First-principles data

## 2H-aluminum nitride, C at the N position next to Ga at the Al position (CN–GaAl), charge +1, spin 1, about C1 symmetry, nucleus: N with 4 Al at 1.85 to 1.93 Å, 3.14 Å from the atom with the most spin
PBEsol on HSE06 geometries results
¹⁴N isotropic hyperfine coupling constant: 1.41 MHz
dipolar hyperfine coupling T of ¹⁴N (A∥ = A_iso + 2T): 1.70 MHz
e²Qq/h (¹⁴N): 0.42 MHz
spin density integrated over the atom's Voronoi cell: 0.064 electrons